Simulation summary

formula  system  theory  remark  initial-state O 1s core-level binding energy shift relative to the O average in the defect-free film [eV]  initial-state contribution to the O 1s binding energy shift, referenced to the same atom with no defect present [eV]
a-InGaZnO$_{4}$ at a low density of 5.53 g/cm³  O atom (bonded to 2 Ga and 1 Zn; 2.96 Å from the defect) at interstitial H (charge -1; as a hydroxyl; nearest metals Ga at 2.4 Å, In at 2.6 Å, In at 2.8 Å, Ga at 2.8 Å and In at 2.8 Å)  r2SCAN  not checked against measurements; a learned potential made the glass; the structure isn't a minimum in HSE06; metals trap two of the electrons, and in HSE06 such forms are almost never as stable as charge +1; includes a lasting rearrangement of the glass; without the cell's charged background, about 0.2 eV higher per unit of positive charge; with the core hole its sign may differ  0.37  -0.05